NH2/NH-terminated β-Si3N4(0001) (6.0 NH2 nm⁻², 6.0 NH nm⁻²), band of the bend of CH bonded to two C and Ru (mixed with the skeletal bend at CH bonded to two C and Ru; the 4th highest in wavenumber of 4 such; 6 modes per cell) at the reacting site after the step N-H* + Ru(EtCp)(dmpd) → N-Ru(EtCp)* + Hdmpd (dmpd = 2,4-dimethylpentadienyl), in-plane cell area of 1.5 nm²
functional: PBEsol
remark: not checked against measurements; the product may have lower forms
IR intensity per cell with the field normal to the surface: 32 km/mol

Ru(0001), with a quarter layer of O in hcp hollows (2×2), band of the rock of CH3 bonded to Pt (mixed with the bend of CH bonded to two C and Pt; 5 modes per cell) at the reacting site after the step Pt(MeCp)Me3 → Pt(MeCp)Me2* + Me*, 1.0 nm² cell
functional: PBEsol
remark: not checked against measurements; the product may have lower forms
IR intensity per cell with the field normal to the surface: 5.2 km/mol

OH-terminated α-cristobalite SiO2(101) with 4.9 single Si-OH groups per nm², band of the Si-O stretch of OH bonded to Si (mixed with the bend of OH bonded to Si; motion of the slab's own bonds; the lower in wavenumber of 2 such; 2 modes per cell) at the reacting site after the step Hf-O-H* + HfCl4 → Hf-O-HfCl3* + HCl (earlier: HfCl4 binds at O-H and loses Cl as HCl, then H2O replaces the grafted group's Cl with OH, releasing HCl (three times)), in-plane cell area of 1.6 nm²
functional: PBEsol
remark: not checked against measurements; the product may have lower forms
IR intensity per cell with the field normal to the surface: 52 km/mol

amorphous InGaZnO4 with 6.9 OH per nm², band of the Hf-O stretch of OH bonded to Hf and In (one mode per cell) at the reacting site before the step O-HfCl3* + H2O → O-HfCl2(OH)* + HCl (earlier: HfCl4 binds at O-H and loses Cl as HCl), 1.2 nm² cell
functional: rev-vdW-DF2
remark: not checked against measurements; one small patch, and a learned potential made the glass; other bonds also changed, which the equation doesn't show
IR intensity per cell with the field normal to the surface: 1.4 km/mol